DFT results

Q: What does r2SCAN+rVV10 give for a P63/mmc AuSn(10-11)/P4/nmm SrHBr(001) junction?
A: The shortest distance across is 3.13 Å and the interface dipole is 0.07 eV.

Task: estimate the r2SCAN+rVV10 result for a P63/mmc MoTe2(0001)/R-3m CdCN2(11-20) junction.
Answer: work of separation 0.41 J/m², shortest distance across 3.13 Å and interface dipole -0.29 eV

Task: estimate the HSE06 result for an I-42d ZnSnSb2(101)/I-42d AgAlTe2(101) heterostructure, coincidence cell 2 (remark: this method missed its lab check).
Answer: valence offset (film less substrate) 0.59 eV and conduction offset (film less substrate) -1.02 eV

Task: estimate the r2SCAN+rVV10 result for a Fd-3m C(110)/Fddd Sc2Se3(001) junction.
Answer: shortest distance across 2.01 Å

Task: estimate the r²SCAN result for P_Si at the Er3Si5(0001)/Si(111) interface (1.3 × 10¹⁴ atoms per square centimeter) (remark: a lone dopant may differ; an idealized interface; this method failed its lab check).
Answer: energy relative to the main interface site (in place of Si, in the second atomic layer of Er3Si5) 0.00 eV and energy relative to the main interface site (in place of Si, in the interior of Er3Si5) -0.05 eV

Q: What does r²SCAN give for Be on Ge(110)?
A: The interface energy is 1.66 J/m².

Q: What does a dielectric-dependent hybrid + SOC give for the SrTiO3/Ba0.5Sr0.5TiO3 heterojunction on KTaO3(001) (remark: this method failed a lab check: barrier for electrons)?
A: The electron barrier from the first layer into the second is -0.159 eV.

Task: estimate the r²SCAN result for a MoRh3 contact to CdZnTe2(001).
Answer: interface energy 0.92 J/m²

Q: What does r2SCAN+rVV10 give for a P-3m1 Ni2In3(0001)/P31c Si3N4(10-10) junction (remark: this method failed a lab check: work of separation)?
A: The work of separation is 1.85 J/m².

Q: What does r2SCAN+rVV10 with HSE06 band edges give for F-43m ZnSe(110) covered by P63/mmc Ti(10-11) (remark: this method failed a lab check: a barrier's change between two metals on one substrate)?
A: The electron barrier is 0.33 eV and the hole barrier is 2.01 eV.

Q: What does HSE06 give for In substituting for Si at the NiSi2(110)/Si(110) interface (1.59 × 10¹⁴ atoms per square centimeter) (remark: an idealized interface; the same calculation in r2SCAN failed its lab check)?
A: The electron barrier is 0.51 eV and the hole barrier is 0.64 eV.

Task: estimate the r2SCAN+rVV10 result for a P63mc ZnO(0001)A/P-3m1 Sm2O2S(0001) junction.
Answer: work of separation 1.89 J/m², shortest distance across 2.00 Å and interface dipole 1.04 eV

Q: What does r2SCAN+rVV10 give for P63mc BeO(11-20) on I23 Bi12GeO20(100)?
A: The shortest distance across is 1.60 Å.

Q: What does r2SCAN with HSE06 band edges give for an YC2 contact to AlGaAs2(110) (remark: this method failed its lab check)?
A: The electron barrier is 0.56 eV and the hole barrier is 1.18 eV.

Q: What does r2SCAN+rVV10 with HSE06 band edges give for an I-42d CuInS2(110)/Fd-3m Ge(110) heterostructure (remark: not checked against measurements)?
A: The valence offset (film less substrate) is -1.04 eV and the conduction offset (film less substrate) is -0.52 eV.

Task: estimate the r2SCAN+rVV10 with HSE06 band edges result for I41/a BaWO4(001) covered by Pmmn CuTe(001) (remark: this method failed a lab check: a barrier's change between two metals on one substrate).
Answer: electron barrier 2.96 eV and hole barrier 3.26 eV

Task: estimate the r2SCAN+rVV10 result for a P4/mmm FePt(001)/I-42m Cu2CdSnS4(001) junction (remark: this method failed a lab check: work of separation).
Answer: work of separation 2.24 J/m²

Q: What does r2SCAN+rVV10 with HSE06 band edges give for a P2/c Lu2WO6(001)/R-3 SbI3(01-12) heterostructure?
A: The valence offset (film less substrate) is -2.76 eV and the conduction offset (film less substrate) is -0.20 eV.

Q: What does r2SCAN+rVV10 with HSE06 band edges give for an Aea2 Si2CN4(100)/Pm-3m Ca3SnO(110) heterostructure?
A: The valence offset (film less substrate) is -3.80 eV and the conduction offset (film less substrate) is 1.73 eV.

Q: What does r2SCAN with HSE06 band edges give for a Rh contact to AlN(000-1) (remark: this method failed its lab check)?
A: The electron barrier is 3.48 eV and the hole barrier is 2.13 eV.

Task: estimate the r²SCAN result for a PtBi2 contact to c-BN(001).
Answer: interface energy 5.35 J/m²

Q: What does r²SCAN give for a Pd3Pb contact to Si(110)?
A: The interface energy is -0.68 J/m².

Q: What does r²SCAN give for crystalline MoRu on amorphous Al2O3 (remark: a learned potential made the glass)?
A: The work function of the parted electrode is 4.565 eV and the unrelaxed work of separation is 2.143 J/m².

Q: What does r²SCAN give for a Nb contact to AlGaN2(0001)?
A: The interface energy is -0.48 J/m².

Task: estimate the r2SCAN with hybrid band edges result for the amorphous Ge2Y2O7/4H-SiC interface (remark: a learned potential made the glass; this method failed a lab check: barrier for electrons).
Answer: electron barrier 0.21 eV

Q: What does r2SCAN with HSE06 band edges give for an Au3Cu contact to Ge(100) (remark: this method failed its lab check)?
A: The electron barrier is 0.61 eV and the hole barrier is 0.05 eV.

Q: What does r2SCAN+rVV10 give for a Fm-3m MgO(100)/R-3m CuCrO2(1-102) junction?
A: The work of separation is 1.88 J/m², the shortest distance across is 1.98 Å and the interface dipole is -1.36 eV.

Task: estimate the HSE06 + SOC result for Cd0.6875Mg0.3125Se/CdS0.5625Se0.0625Te0.375 on Zn0.9375Mg0.0625Te(001).
Answer: electron barrier from the first layer into the second -0.137 eV, hole barrier from the first layer into the second -0.491 eV, theoretical first layer's gap 1.920 eV and theoretical second layer's gap 1.292 eV

Task: estimate the r2SCAN+rVV10 with HSE06 band edges result for the Sn(100)/LaInO3(100) interface.
Answer: electron barrier 1.35 eV

Q: What does r2SCAN+rVV10 with HSE06 band edges give for Pt(111) on SiC(110) (zinc blende structure)?
A: The electron barrier is 0.97 eV.
In the lab, Pt on SiC (6H) shows a Schottky barrier for electrons of 1.31 eV ((0001) face, laterally homogeneous, extrapolated to n=1, I/V).

Q: What does r2SCAN+rVV10 give for P-6m2 MoP(10-10) on R32 Ni3S2(10-11)?
A: The work of separation is 1.61 J/m², the shortest distance across is 2.13 Å and the contact potential is 0.71 eV.

Task: estimate the r2SCAN+rVV10 with HSE06 band edges result for the Ir(001)/rutile-structured TiO2(101) interface.
Answer: electron barrier 1.20 eV